## GaN, nearest-neighbor P_{N}–Be_{i} pair, charge +1, spin 1/2, about Cs symmetry, nucleus: P with 1 Be at 2.09 Å and 4 Ga at 2.24 to 2.26 Å, part of the defect, 2.09 Å from the atom with the most spin
PBEsol on HSE06 geometries results
remark: this charge is never the stable one; the isotropic part lacks core polarization; in a test radical the isotropic part was over 25% off the all-electron value
isotropic hfcc a(³¹P): 73.0 MHz
anisotropic part of the ³¹P hyperfine tensor, (A∥ − a_iso)/2: 4.37 MHz

## isolated Au adatom on 2% biaxially compressed free-standing monolayer 2H-WSe2
dielectric-dependent range-separated hybrid r2SCAN results
stable defect charge q (EF = midgap): 0.00 e
maximum stable charge state: 1 e
minimum stable defect charge q_min: -1 e

## NiAl(110) (clean surface), C atom (bonded to 2 H, N and C) of intact adsorbed EtNH2, surface coverage 1.08 nm⁻²
r2SCAN+rVV10 results
carbon–hydrogen bond length: 1.09 angstrom
carbon–nitrogen bond length: 1.48 angstrom
C–C bond length: 1.52 angstrom
z coordinate relative to the highest non-hydrogen atom of the slab without adsorbate: 3.1 angstrom

## aqueous reaction HF + Si(OH)3(Si(OH)3) → SiH(OH)3 + SiF(OH)3, in pure water, 1 M undissociated molecules, continuum solvation only
DLPNO-CCSD(T)/CBS//B3LYP-D4 plus ωB97M-V/SMD solvation results
remark: checked against only a few measurements; the continuum hydrates HF too weakly
reaction Gibbs energy ΔrG at 25 °C: -176.5 kJ/mol

## cubic In2O3, nearest-neighbor Mg_{In}–N_{O} pair, energetically preferred configuration in each charge state
r²SCAN results
remark: not checked against measurements
defect relaxation volume in charge state +1 at EF = E_VBM: -0.4 Å^3
relaxation volume for q = +1, EF at the CBM: 5.0 Å^3

## the reaction IrF6* + B* → IrF5* + BF* on Ir(211) precovered with 3.7 B per nm², 1.09 nm² cell
harmonic transition-state theory on r2SCAN+rVV10//rev-vdW-DF2 results
remark: the same calculation in rev-vdW-DF2 missed its lab check on clean surfaces' barriers; the barrier may be too high, as the path starts above the reactants' lowest state; may be too fast, as any rise to the separated fragments isn't counted
base-10 logarithm of the per-site forward rate constant in s⁻¹ at 200 °C and unit coverages: 4.4
base-10 logarithm of the per-site forward rate constant in s⁻¹ at 300 °C and unit coverages: 5.8
base-10 logarithm of the per-site forward rate constant in s⁻¹ at 400 °C and unit coverages: 6.8

## beta-Si3N4, point defect P_{Si}, charge state -3, P relaxed off-center, resembling an interstitial–vacancy pair
PBEsol results
P–N distance for the 3rd nearest N atom among the neighbors of P and of its initial site: 2.78 angstrom
stretching constant k(P–N) for the 3rd nearest N among atoms neighboring P or its starting site: 0.9 eV/Å²
interatomic distance between P and the 4th nearest of the nitrogen atoms neighboring it or its starting position: 3.55 angstrom
longitudinal spring constant between phosphorus and its 4th nearest nitrogen atom among the neighbors of its relaxed and initial positions: -0.3 eV/Å²

## WO3 (space group P21/c), point defect Ir_{W}
r²SCAN results
remark: the spin is unsure
number of unpaired spins in charge state +3: 0.0
number of unpaired spins in charge state +2: 1
number of unpaired spins in charge state +1: 2
number of unpaired spins in charge state 0: 3
number of unpaired spins in charge state -1: 2
number of unpaired spins in charge state -3: 0.0

## As dangling bond (backed by two Ga and one In) with O in place of the As near the interface of Al2O3 on In0.5Ga0.5As(110), 1.0 Å into the In0.5Ga0.5As from interface 2, lower (110) face of In0.5Ga0.5As against Al2O3
TASK results
remark: one site in one model; shallow levels aren't counted; the defect moves or rebonds away from this site; a nearby site is lower; a lower state of another sort isn't counted; includes a wider rearrangement of the stack
thermodynamically stable charge state for EF at the In0.5Ga0.5As valence band maximum: 0.00 e
stable charge state at the CBM of In0.5Ga0.5As: -2 e

## gaseous Mg(NHMe)2, name: bis(methylamido)magnesium
G0W0@ωB97X-D3(BJ)//ωB97X-D3(BJ) results
vertical ionization energy from occupied level 1 (counted from the HOMO, degenerate levels as one): 8.2 eV

## monoclinic ZrO2 (space group P21/c), nearest-neighbor N_{O}–Sc_{Zr} pair, charge -1, spin 1/2, on the O site with 4 Zr at a mean 2.21 Å, about C1 symmetry, nucleus: O with 3 Zr at 2.13 to 2.25 Å and 1 Sc at 2.20 Å, 2.75 Å from the atom with the most spin
HSE06 results
remark: this charge is never the stable one
¹⁷O Fermi contact term: -9.69 MHz
A_dip(¹⁷O) (A∥ = A_iso + 2A_dip): -5.00 MHz
quadrupolar coupling constant χ of oxygen-17: -0.79 MHz
ηQ: 0.89
net unpaired spin inside the atomic Voronoi polyhedron: 0.028 electrons
integrated s spin density inside the atomic PAW sphere: 0.001 electrons

## O vacancy with 2 La in place of 2 Hf beside it near the interface of orthorhombic HfO2(100) on amorphous SiO2, 0.3 Å beyond interface 1, inside orthorhombic HfO2
HISS results
remark: one site in one model; involves a charge at which the stack's own anions bond to each other; the same calculation in HSE06 missed its lab check
ε(+2/0) − E_VBM (orthorhombic HfO2): 1.91 eV

## elementary step TaF5* → TaF4* + F* on Al3Ta(110) (Al termination) with CH3CH(CH2)CH3 pre-adsorbed at 3.6 per nm², A = 1.4 nm²
harmonic transition-state theory on r2SCAN+rVV10//rev-vdW-DF2 results
remark: the same calculation in rev-vdW-DF2 missed its lab check on clean surfaces' barriers; the layer rearranges into a higher form than its reference, and a lower one may exist; any barrier to entering the layer is left out; may be too fast, as any rise to the separated fragments isn't counted
log10(reaction probability per collision from the gas) at 300 °C, site blocking by the layer ignored: 0.0

## ZnO, point defect Ru_{Zn}, net spin moment: 5 μB for charge +1, 4 μB for charge 0
HISS + one-dimensional multiphonon theory with HSE06 coupling results
remark: other routes probably dominate; depends on where the coupling is taken; such values missed their lab check badly, and real capture can be far faster
direct nonradiative multiphonon electron capture cross section at room temperature, initial charge state +1: 9.5e-16 cm²

## AlRh (space group Pm-3m), point defect Ga_{Al}, Δμi ≤ 0 and vacancy E_f ≥ 0 as the only bounds on the rich limits, no limits from other compounds
r²SCAN results
remark: not checked against measurements
heat of solution of bulk gallium at the Rh-rich limit: -1.25 eV
heat of solution of bulk gallium at the Al-rich limit: 0.53 eV

## vapor-phase ligand metathesis of WH(O)F3 with SiH4 giving WH2(O)F2 and SiH3F
ωB97X-D3(BJ) (ωB97X-V for some structures) results
entropy change from separated reactants to the transition state on the singlet potential energy surface at 298 K and 1 bar: -146.5 J/(mol K)
ZPE(TS) − ΣZPE(isolated reactants) for the singlet path: 8.9 kJ/mol

## amorphous In-Zn oxide (In:Zn = 2:1), H on metal at an O vacancy holding one H (charge +1)
LAK on r2SCAN geometries results
remark: such values missed their lab check, which had only other elements; a learned potential made the glass; some sites aren't minima in HSE06; some sites include a lasting rearrangement of the glass
mean ²H abs(C_Q), 5 sites bonded to 1 In and 1 Zn: 0.061 MHz

## bare Rh(111), O atom (in CO; bonded to C; O-C 1.18 Å) of reacted Cr(CO)6 (split into C4CrO4 (on Rh) and 2 × CO (on Rh)), coverage 1.01 per nm²
PBEsol ΔSCF on r2SCAN+rVV10 geometries results
remark: not checked against measurements; other products may be lower
ΔBE(O 1s) vs. O bonded to C in Cr(CO)6(g) (adsorbate-free surface work function Φ added): -4.15 eV

## ZrSiO4 (space group I41/amd), Se on O's site
DD-RSH-CAM results
remark: this charge state isn't settled
dNN(Se–O) at q = +6: 1.62 angstrom
selenium displacement from the lattice site in the +6 charge state: 1.53 angstrom
dNN(Se–O) at q = +4: 1.69 angstrom
selenium displacement from the lattice site in the +4 charge state: 1.15 angstrom
dNN(Se–O) at q = +3: 1.73 angstrom
selenium displacement from the lattice site in the +3 charge state: 0.91 angstrom

## surface reaction SiCl2I2_ads → SiCl2I_ads + I_ads on CoSi2(110), Co/Si termination
optB88-vdW//rev-vdW-DF2 results
remark: the same calculation in rev-vdW-DF2 missed its lab check
Ea from the adsorbed reactant: 0.27 eV
ETS − E(gas-phase reactant): -0.80 eV

## adsorbed Al(C2H5)I2 on the Al/Cu-terminated (001) facet of the η2 phase of CuAl (lattice parameters a > c > b)
r2SCAN+rVV10//rev-vdW-DF2 results
remark: the same calculation in rev-vdW-DF2 missed its lab check
adsorption energy ΔE_ads (exothermic negative): -2.43 eV
reaction energy to form it from solid aluminum and gaseous CH4, HI and H2: -2.90 eV

## ordered Hf0.5Zr0.5O2 (space group Pc), nearest-neighbor Ti_{Hf}–Y_{Zr} pair, polar orthorhombic phase, Hf and Zr in alternate (001) planes, charge 0, spin 1/2, about C1 symmetry, nucleus: O with 2 Hf at 2.02 to 2.19 Å and 1 Zr at 2.16 Å, 4.96 Å from the atom with the most spin
r2SCAN on HSE06 geometries results
remark: a lower, rearranged state exists; in a test radical the isotropic part was over 25% off the all-electron value
¹⁷O Fermi contact term: -6.09 MHz
A_dip(¹⁷O) (A∥ = A_iso + 2A_dip): -5.31 MHz

## O vacancy with added 2 H near the interface of SiO2 on Si(001) (model 2), depth in a-SiO2 = 5.2 Å, relative to interface 1
HSE06 results
remark: one site in one model; not checked against measurements
total binding energy with respect to 2 isolated H atoms (positive = stable), with the charge state held at 0: 5.93 eV
binding energy relative to 2 atomic H (positive if bound), EF = 0 at the Si VBM: 5.93 eV
binding energy relative to 2 free H atoms (positive if bound), Fermi level at mid-gap of Si: 5.93 eV
energy gained on binding 2 isolated hydrogen atoms, Fermi level at the CBM of Si: 5.93 eV

## InP, point defect Bi_{In}, energetically preferred configuration in each charge state
HSE06 results
charge-state transition level (0/+1) referenced to the VBM: 0.74 eV
dε(+1/0)/dP, referenced to the VBM: 14 meV/GPa
pressure dependence of the (+1/0) level depth below EC, d(EC − ET)/dP: 75 meV/GPa